At the RPBE ΔSCF on r²SCAN+rVV10 geometries level, a C atom (bonded to H and 2 C, and to Ru of the surface; one of 4 alike) of intact adsorbed HfCp2Cl2 on adsorbate-free Ru (0001) facet (adsorption density 0.99 nm⁻²) (remark: its lab check passed, but had no case like this; partly dissociated, with a bond stretched by over 18%) shows a C 1s core-level binding energy (CLBE, Fermi-level reference, aligned to one measured peak) of 284.19 eV.

At the DFT (r2SCAN) level, B on Mg's site next to B on Mg's site in MgO (Fm-3m) (charge +2, Ci symmetry, local vibrational mode: the 2nd highest of 8, shared by the defect's B and B) (remark: its lab check passed, but had no case like this) shows a harmonic isotope shift for ¹¹B → ¹⁰B at both B atoms of the defect of 43.8 1/cm.

At the DFT (PBEsol) level, wurtzite ZnO with Cd on 8.33% of the cation sites ((0001) film at +1% biaxial strain, one quasi-random Zn44Cd4O48 cell, single domain) (remark: not checked against measurements; the gap is narrow, which makes responses unsure) shows a stiffness tensor element c$_{11}$ of 192 GPa, a stiffness tensor element c$_{12}$ of 117 GPa, a stiffness tensor element c$_{13}$ of 104 GPa, a stiffness tensor element c$_{33}$ of 186 GPa and a stiffness tensor element c$_{44}$ of 36 GPa.

At the rev-vdW-DF2 level, the reaction SiH2Cl2* → SiHCl2* + H* on Ni-terminated δ-Ni2Si(100) (axes b < a < c) precovered with 5.7 CO per nm² (1.05 nm² cell) (remark: this method missed its lab check on clean surfaces' barriers; the layer rearranges into a higher form than its reference, and a lower one may exist; an adsorbed state may be short-lived) shows an activation energy from the adsorbed reactant of 0.04 eV.

At the rev-vdW-DF2 level, the reaction Rh(CH2CHCH2)(CO)2* + H* → Rh(CO)2* + CH3CHCH2* on Si-terminated MnP-type RhSi(011) (axes b < a < c) precovered with 12.6 H per nm² (slab area 1.58 × 10⁻¹⁴ cm² per cell) (remark: the layer rearranges into a higher form than its reference, and a lower one may exist; the barrier may be too low, as DFT didn't follow the whole path; DFT didn't follow the whole path) shows a TS Rh···C distance (bond cleavage) of 2.26 Å, a carbon-hydrogen distance in the activated complex (bond being formed) of 1.58 Å, an absolute value of the transition-state imaginary frequency, frozen slab of 1015 1/cm, a net atomic Bader charges summed over the adsorbate in the transition state of -0.84 e and a ZPE correction to the forward barrier of -0.06 eV.

According to DFT (r2SCAN), Pt migration by the interstitial mechanism in ZrSi2 (Cmcm) (axes c < a < b) has a Q$_{Bader}$(Pt), lowest-energy state of -2.70 e, a μ(Pt) in the lowest-energy state of 0 Bohr magnetons, a relaxation volume in the lowest-energy state of 19.1 Å3, a nearest platinum-silicon separation in the lowest-energy state of 2.34 Å and a nearest platinum-zirconium separation in the lowest-energy state of 2.95 Å.

At the ωB97M-V//ωB97X-D3(BJ) level, the gas-phase ligand exchange BBr2CH2CH3 + Zn(C2H5)2 → BBr(CH2CH3)2 + Zn(C2H5)Br (remark: not checked against measurements) shows an enthalpy change of the reaction at 298 K of -122.2 kJ/mol, a ΔG$_{r}$ at 1 bar and 100 °C of -118.1 kJ/mol, a ΔG$_{r}$ at 1 bar and 200 °C of -117.0 kJ/mol, a ΔG$_{r}$ at 1 bar and 300 °C of -115.9 kJ/mol and a ΔG$_{r}$ at 1 bar and 400 °C of -114.8 kJ/mol.

At the DFT (PBEsol) level, the Ba$_{3}$Hf$_{2}$O$_{7}$ member of the Ruddlesden-Popper homologous series ((001) film at -2% biaxial strain, space group Ccce, the ideal Ruddlesden-Popper cell's axes a ≤ b) (remark: not checked against measurements) shows a unit-cell edge length a of 4.073 Å, a unit cell parameter b of 4.073 Å, a c-axis length of 21.984 Å, a unit-cell volume per formula unit (V/Z) of 182.37 Å3 and an average bond angle at anions shared by neighboring octahedra of 171.5 degrees.

At the DFT (r2SCAN) level, an O atom (bonded to 1 In and 2 Ga; 2.79 Å from the defect) at interstitial H (charge -1; as H on metal; nearest metals Ga at 1.6 Å, Zn at 1.8 Å, Ga at 2.9 Å, Ga at 3.2 Å and In at 3.4 Å) in a-InGaZnO (In:Ga:Zn = 3:2:1) (remark: such values missed their lab check; a learned potential made the glass; usually not the lowest form at this charge) shows a ¹⁷O QCC (C_Q) of 6.36 MHz and an EFG asymmetry parameter η of 0.21.

According to DFT (r2SCAN), an O atom (bonded to 1 In and 2 Ga at 1.84 to 2.21 Å) in a-InGaZnO (In:Ga:Zn = 2:3:1) (pristine structure from quench run 7) (remark: such values missed their lab check; a learned potential made the glass) has a ¹⁷O QCC (C_Q) of -2.87 MHz and an EFG asymmetry parameter η of 0.83.

At the binary-encounter-Bethe (BEB) theory on G0W0 levels//ωB97X-D3(BJ) level, gaseous SiPhCl2 (name: dichloro(phenyl)silicon) (remark: not checked against measurements) shows a total cross section for ionization by electron impact at 10 eV of 0.308 Å², a total cross section for ionization by electron impact at 12 eV of 1.22 Å², a total cross section for ionization by electron impact at 15 eV of 4.03 Å², a total cross section for ionization by electron impact at 20 eV of 9.45 Å², a total cross section for ionization by electron impact at 30 eV of 17.0 Å² and a total cross section for ionization by electron impact at 50 eV of 22.8 Å².

According to ωB97M-V/SMD//B3LYP-D4, the aqueous oxidation of the Zn-Te bond of Zn(OH)(H2O)2-TeH (a cluster model of ZnTe) by Br2 (3 further explicit waters, etchant at 1 mol/L, multistep oxidation) (remark: this method missed its lab check; a structure keeps a stray imaginary mode; includes the metal's uptake of water; the metal may hold too few waters) has a Gibbs free energy change from the separated reactants to the product complex at 25 °C of -195.8 kJ/mol.

At the r²SCAN+rVV10//rev-vdW-DF2 level, the reaction MoCp(CO)2(NO)* → Mo(CO)2(NO)* + (Cp)* on Mo(110) precovered with 6.8 O per nm² (slab area 1.75 × 10⁻¹⁴ cm² per cell) (remark: the same calculation in rev-vdW-DF2 missed its lab check on clean surfaces' barriers; an adsorbed state may be short-lived; DFT didn't follow the whole path; the saddle is mainly another motion than the bond's breaking) shows an activation energy from the adsorbed reactant of 3.64 eV.

At the hybrid DFT (HSE06) level, a complex of a substitutional Sb atom and a substitutional Te atom (SbSi–TeSi) in c-Si (spin magnetic moments of 1 and 0 μB in charge states +2 and +1, respectively) (remark: it has rearranged away from the named sites; the pair isn't bound at some charges; such energies were too low in their lab check) shows a photon energy of vertical emission on electron capture at charge +2, if radiative of 0.59 eV and a vertical excitation energy from the VBM to the defect level, initial charge state +2 of 0.55 eV.

According to r²SCAN with half a core hole, an O atom (neighbours In at 2.05 Å (which has 5 O), In at 2.10 Å (5 O), In at 2.11 Å (6 O)) in a-InGaZnO (In:Ga:Zn = 10:1:1) (sample 5, generated by quenching, no defect introduced, smeared by 1 eV, energy axis anchored to the peak position measured for ZnO) (remark: not checked against measurements; a learned potential made the glass) has an O K-edge σ$_{abs}$ at peak 1 of 3 of 1.07 Mb, a σ$_{abs}$ at O K-edge peak 2 of 3 of 0.93 Mb and an oxygen K-edge X-ray absorption cross section at peak 3 of 3 of 0.83 Mb.

According to DFT (r2SCAN), ZrB$_{2}$ (#191) (AlB$_{2}$ structure, under uniaxial tensile stress along [0001]) has a relative change in volume ΔV/V$_{0}$ under 30% tensile strain of 21.5 %, a relative change in volume ΔV/V$_{0}$ under 32.5% tensile strain of 23.4 %, a relative change in volume ΔV/V$_{0}$ under 35% tensile strain of 25.3 % and a relative change in volume ΔV/V$_{0}$ under 37.5% tensile strain of 27.3 %.